First-principles data

Ir2Co in P-3m1, +3% biaxial strain in the (0001) plane by DFT (PBE) -> net spin moment 0.55 Bohr magnetons per atom
Li3BiO4 in Pmn21 by TPSS -> harmonic mean of the directional hole effective masses 1.107 m_0
ZrPbO3 in P4mm, +3.6% biaxial strain in the (100) plane, other dimensions held by DFT (PBEsol) -> mean distance to the closest neighbouring atom 2.130 Å, minimum first-shell distance around Zr 1.940 Å, first-shell Zr bond distance (max.) 2.464 Å
Zn6WTeN8 in Pm, +2.4% uniaxial strain along [001] by DFT (PBE) -> strain energy 3.956 meV per atom, longitudinal stress in uniaxial tension (+) or compression (−) 4.131 GPa
InGaNAs in Pmm2 by DFT (PBE) -> formation energy from the elements 0.03 eV/atom
Ag3Ni2Sr in P6/mmm by DFT-LDA (remark: doubtful) -> DOS within ~0.2 eV of E_F 0.554 states/eV per atom
WScSiGe in Pmc2_1 by SevenNet-l3i5 (machine-learned potential) (remark: doubtful: it relaxed to a cell whose proportions differ from the given one's by over 8%; without LO-TO splitting) -> maximum zone-center phonon frequency (no LO-TO splitting) 388 cm⁻¹
BiInCu3Ag in P-6m2 by PET-MAD-S 1.6 (machine-learned potential) -> average volume per atom 18.0 Å³ per atom
Al4ScBN6 in P3m1 by SevenNet-0 (machine-learned potential) (remark: without LO-TO splitting) -> maximum zone-center phonon frequency (no LO-TO splitting) 1244 cm⁻¹
AlIn3Cu4O8 in C2/m, +1.5% biaxial strain in the (001) plane by vdW-DF-cx -> electron effective mass 0.46 m_0
NdAlO3 in R-3c by DFT (PBE) -> crystallographic density D_x 6.753 g/cm³, mean distance to the closest neighbouring atom 2.007 Å, a-axis lattice constant 5.359 Å, lattice parameter c 13.01 Å, mean distance between the neodymium site and the 12 closest atoms 2.679 Å; vs experimental value: density = 6.89 g/cm³ (perovskite, from unit-cell volume), a = 5.319, c = 12.91 Å (rhombohedral, hexagonal cell)
Ag4Li2S3 in P-3m1 by DFT-LDA -> average volume per atom 16.7 Å³ per atom
carobbiite (KF) by HSE06@PBE -> computed E_g^dir 8.424 eV; vs experimental value: band gap = 10.7 eV (rocksalt)
GeSe in Ibam, at 2 GPa by LDA+SOC -> DOS within ~0.4 eV of E_F 0.240 states/eV per atom
GaCuBr4 in C2/m, +0.5% uniaxial strain along [010] by PBE+D3(BJ) (remark: doubtful) -> average volume per atom 24.7 Å³ per atom
Be3HgS2Te2 in R3m by PBEsol+D3(BJ) -> electron effective mass 0.21 m_0
BiAuNF in P3m1 by rev-vdW-DF2 -> crystallographic density D_x 9.820 g/cm³, mean distance to the closest neighbouring atom 2.206 Å, a-axis lattice constant 3.422 Å, lattice parameter c 7.320 Å, first-shell ⟨d⟩ at the Au site 2.023 Å
VNbTi2O8 in Cmm2, at 6 GPa by MACE-MPA-0 (machine-learned potential) -> average volume per atom 10.9 Å³ per atom
SrCaSTe in R3m, +2% uniaxial strain along [0001], other dimensions held by DFT (PBE) -> computed E_g^dir 2.292 eV
Ga3In3P5As in P3m1 by GFN1-xTB (tight binding) (remark: without LO-TO splitting) -> maximum zone-center phonon frequency (no LO-TO splitting) 360 cm⁻¹
SrZrO3 in Imma by SevenNet-l3i5 (machine-learned potential) -> total energy with respect to the Pnma structure 4.92 meV per atom
Cu2InAlS4 in P-3m1 by LDA+U (remark: without LO-TO splitting) -> maximum zone-center phonon frequency (no LO-TO splitting) 466 cm⁻¹
CrCTe in Pmn21, -1% biaxial strain in the (010) plane by DFT (PBE) -> first-shell C bond distance (max.) 2.172 Å, perpendicular strain ε_⊥ along the (010) normal 1.062 %
W2NbS5Se, 2D sheet, +3% uniaxial strain along a shortest lattice vector by r2SCAN meta-GGA -> computed electronic band gap 0.00 eV
Zn2MgTe3 in Imm2 by r2SCAN meta-GGA -> electron effective mass 0.14 m_0
AlInAsSb in P3m1 by PET-MAD-S 1.6 (machine-learned potential) -> average volume per atom 28.6 Å³ per atom
SnGeRhVTe6, 2D sheet, +1.2% biaxial strain in its plane by DFT (PBE) -> highest spin magnetic moment among all atomic sites 1.791 μB, strain energy 2.204 meV per atom, mean in-plane stress (σ_xx + σ_yy)/2 (negative in compression) 0.773 N/m
GaS, 2D sheet, +4.8% biaxial strain in its plane by HSEsol -> ionization potential (IP) 6.64 eV
CuPt in Pm-3m, at 12 GPa by WC -> computed electronic band gap 0.00 eV
wurtzite GaP in P6_3mc, +1.5% uniaxial strain along [1-100] by PW91 -> harmonic mean of the directional hole effective masses 0.263 m_0; vs experimental value: unstrained GaP (zincblende, F-43m): hole mass = 0.5 m_e (300 K)
Ni5CoFeMn in Pmm2, +3.6% biaxial strain in the (001) plane, other dimensions held by DFT (PBEsol) -> net spin moment 1.34 Bohr magnetons per atom
Mg3Sb2 in P-3m1, +1% biaxial strain in the (11-20) plane by PBEsol+D3(BJ) (remark: without LO-TO splitting) -> maximum zone-center phonon frequency (no LO-TO splitting) 258 cm⁻¹